Crystal & Symmetry & System & Theory & Remark & E − E(FM start) [meV per Cr atom] \\
\hline
Cr2OSe & P-4m2 & no spin & LDA & doubtful & 54.16 \\
Hg4Cr2As3I3 & #6 & no spin & PBE & doubtful: it includes the strain energy of another functional's geometry & 1421 \\